First-principles data

| crystal | system | method | remark | (2+/+) charge transition level above the VBM [eV] | ∂(ε(+2/+1) − E_VBM)/∂P [meV/GPa] | linear pressure coefficient of E_CBM − ε(+2/+1) [meV/GPa] |
|---|---|---|---|---|---|---|
| zinc-blende silicon carbide | substitutional O on the C site next to a C-on-Si antisite defect, global-minimum configuration found for each charge state | DD-r²SCAN | not checked against measurements | 1.36 | 4 | -6 |